Simulation summary

MS0 run on MnGeCl₄ (C2/m), 2D sheet, 1 layer (remark: doubtful: it includes the strain energy of another functional's geometry) finished: enthalpy of formation = -1.05 eV/atom
SCAN run on CoSrO₆At (P312) (remark: doubtful: it includes the strain energy of another functional's geometry) finished: enthalpy of formation = -1.45 eV/atom
GGA-PBEsol run on ZnHf₂C (P6₃/mmc) finished: enthalpy of formation = -0.57 eV/atom
PET-OMat-S (machine-learned potential) run on ordered Zr₀.₂₅Ti₀.₇₅CoGe (Pm) finished: enthalpy of formation = -0.64 eV/atom